DFT results

Q: What does CCSD(T)//PBE0-D3(BJ) give for the gas-phase reaction InMe2(hfac) → InMe2 + hfac (hfac: hexafluoroacetylacetonato) (remark: not checked against measurements)?
A: The bond-breaking enthalpy at 298 K is 430.9 kJ/mol.

Task: estimate the r²SCAN+rVV10 result for vacancy-compensated Mg-doped Pca2₁ ZrO2, Mg on 3.12% of cation sites and vacancies on 1.56% of O sites (in-plane lattice fixed to the polar phase's (001) plane at -1% biaxial strain, most stable orientation of this phase, one Zr31MgO63 special quasirandom structure).
Answer: mean atomic charge of Mg from Bader analysis 1.77 e, mean atomic charge of Zr from Bader analysis 2.69 e and mean atomic charge of O from Bader analysis -1.35 e

Q: What does DD-r²SCAN give for osmium replacing zirconium (Os_{Zr}) in baddeleyite (zirconia) (spin magnetic moments of 1 and 0 μB in charge states -3 and -4, respectively, metastable in charge state -4) (remark: one charge is never the lowest (negative U); it has rearranged away from the named sites)?
A: The ΔQ (-3/-4) is 1.70 amu^½ Å and the maximum displacement of any atom between the q = -3 and q = -4 geometries is 0.10 Å.

Q: What does rev-vdW-DF2 give for HCHO* dissociation to CH2* + O* at the (211) surface of rhodium (remark: not checked against measurements)?
A: The reaction energy E_rxn, non-interacting separate adsorbates is -0.28 eV.

Q: What does transition-state theory on HSE06-D3(BJ)//r²SCAN+rVV10 (no better than guessing on published processes) give for the initial uptake of methoxo(methyl)bis(methylcyclopentadienyl)hafnium with no inhibitor on W native oxide (a-WO3 model, OH coverage 4.1 nm⁻²) versus a-SiO2 (OH coverage 4.1 nm⁻²) (precursor partial pressure 10 Pa) (remark: r2SCAN+rVV10 missed its lab check on sticking probabilities; first steps on ideal surfaces, not a film's selectivity; one patch of a glass that a learned potential made; the reference surface relaxed to a lower form; the slab has a lower form; this approach missed its lab check on selectivity; uptake on oxidised W may be too high)?
A: The log₁₀ of the uptake selectivity ratio, oxidized W over SiO2, at 150 °C is 0.0, the log₁₀ of the uptake selectivity ratio, oxidized W over SiO2, at 250 °C is 0.4 and the log₁₀ of the uptake selectivity ratio, oxidized W over SiO2, at 350 °C is 1.3.

Q: What does LAK + Boltzmann transport with a constant mean free path give for epsilon-dititanium nitride (r2SCAN-relaxed structure) (remark: the same calculation in r2SCAN missed its lab check; so anisotropic that a polycrystal's value can lie far from the mean)?
A: The low-field ordinary Hall constant at 295 K for a field applied along the a direction (positive if hole-like) is -2.50 ×10⁻¹⁰ m³/C, the normal Hall coefficient at 295 K in a weak magnetic field parallel to c (negative for n-type conduction) is 12.5 ×10⁻¹⁰ m³/C and the orientationally averaged weak-field ordinary Hall coefficient at 295 K is 2.49 ×10⁻¹⁰ m³/C.

Q: What does r²SCAN-D4//ωB97X-D3(BJ) give for gaseous NiCl2 (name: nickel dichloride) (remark: not checked against measurements; a ground state's spin is unsure)?
A: The first adiabatic ionization energy is 11.34 eV.

Task: estimate the harmonic transition-state theory on RPBE//rev-vdW-DF2 result for the reaction MoOCl4* → MoOCl3* + Cl* on Mo(110) precovered with 6.2 O per nm² (1.12 nm² cell) (remark: no saddle, as the path falls straight to the products; may be too fast, as any rise to the separated fragments isn't counted).
Answer: log10 of the reactive sticking coefficient at 300 °C, neglecting site blocking by the layer 0.0

Task: estimate the PBEsol (partly with r²SCAN force constants) + T-matrix and Boltzmann transport result for Sn on Al's site in wurtzite AlN (P63mc) (charge -1, no free-carrier scattering, 1e20 defects/cm³, averaged over directions) (remark: the same calculation in r2SCAN missed its lab check on dopants that give free carriers; the defect's scattering is probably a little low).
Answer: phonon heat conductivity at a temperature of 200 K 106 W m⁻¹ K⁻¹, phonon heat conductivity at a temperature of 400 K 74.2 W m⁻¹ K⁻¹ and phonon heat conductivity at a temperature of 600 K 57.4 W m⁻¹ K⁻¹

Task: estimate the HSE06 ΔSCF on r²SCAN+rVV10 geometries result for a surface Zn atom (bonded to 3 S; 0.5 Å below the surface's top heavy atom; one of 6 alike) of bare zinc-blende ZnS(110) (remark: its lab check passed, but had no case like this; its calibration, in a metal, may not carry over).
Answer: Zn 2p3/2 photoelectron peak position on a vacuum-referenced binding-energy scale calibrated with one experimental line 1027.72 eV

Task: estimate the CCSD(T)//ωB97X-D3(BJ) result for the gas-phase insertion AlH(CH3)2 + SiCl2 → Al(SiHCl2)(CH3)2.
Answer: 298 K reaction enthalpy -144.0 kJ/mol

Q: What does B2GP-PLYP-D3(BJ)//ωB97X-D3(BJ) give for gas-phase negative ion formation via e⁻ + (CF3)2CHOH → CF3CH(CF2)OH⁻ + F (parent molecule: hexafluoroisopropanol) (remark: not checked against measurements)?
A: The thermochemical onset at 0 K is 3.62 eV.

Task: estimate the ωB97M-V without VV10//ωB97X-D3(BJ) result for gaseous RuBr(CO)2 (name: bromodicarbonylruthenium).
Answer: μ 2.57 D

Task: estimate the ωB97M-V/C-PCM//B3LYP-D4 result for the Si–O bond-breaking reaction in the etching of SiO2 by aqueous OH⁻ with N(CH3)4⁺, modeled by the Si(OH)3-OSi(OH)3 cluster (associative mechanism, 3 additional explicit waters, preformed etchant complex at 1 mol/L) (remark: this method missed its lab check).
Answer: largest free energy barrier at 25 °C measured from the reactants or any preceding minimum 56.3 kJ/mol and per-bond log10 TST rate (rate in s⁻¹) for 1 M preassociated etchant at T = 25 °C 2.9

Task: estimate the ωB97M-V//r²SCAN+rVV10 result for N2H4 adsorbed on the bare a-InGaZnO4 surface (a = amorphous) (adsorbed without dissociation, 0.86/nm²) (remark: not checked against measurements; one small patch, and a learned potential made the glass).
Answer: binding energy to the surface (negative if bound) -2.10 eV

Task: estimate the r²SCAN result for an O atom (neighbours Ga at 1.87 Å (which has 4 O), Ga at 1.89 Å (3 O), Ga at 2.00 Å (4 O); 2.84 Å from the defect) at an O vacancy (charge +1; the missing O was bonded to 3 Ga; nearest metals Ga at 1.7 Å, Ga at 1.9 Å, Ga at 2.6 Å, Zn at 3.4 Å and Ga at 3.4 Å) in amorphous InGaZnO_x (In/Ga/Zn molar ratio 1/4/1) (remark: a learned potential made the glass; this form is never the stable one in HSE06).
Answer: spin-up minus spin-down s-electron count in the atomic PAW sphere 0.007 electrons and atomic p spin population (PAW sphere) 0.089 electrons